Computed values

Ta diffusion along the Σ5 (210)[001] symmetric tilt grain boundary in fcc Cu
functional: RPBE
remark: the same calculation in r2SCAN missed its lab check
energy difference between substitutional Ta and the most stable state of Ta there: 0.00 eV
energy of the Ta_Cu–V_Cu pair relative to the most stable Ta state there: 0.09 eV
relative stability of the Ta interstitial/interstitialcy (energy above the lowest-energy Ta state there): 0.05 eV